DFT results

formula; symmetry; system; theory; remark; result
SnGe2SeTe2; Cm; (010) surface, 6.3 Å film; DFT (LDA); doubtful: it includes the strain energy of another functional's geometry; surface energy σ 0.50 J m⁻²
trigonal Ti2N (dititanium nitride); P-3m1; Se_N, 1/9 substitution; DFT-PBEsol; -; substitution energy 4.01 eV